Formula & Case & Functional & Remark & Effective coordination number of Pb & max. Pb displacement from ideal site [Å] & ⟨Ti–X⟩ bond length [Å] & Smallest nearest-neighbor distance around Ti [Å] & Effective coordination number of Ti & max. Ti displacement from ideal site [Å] \\
\hline
perovskite cell of 8 SrTiO3 units with 4 of its strontium atoms replaced by lead & one SQS realization, zero-stress geometry, s.g. P42mc & r2SCAN+rVV10 & not checked against measurements & 9.3 & 0.37 & 1.936 & 1.812 & 5.4 & 0.21 \\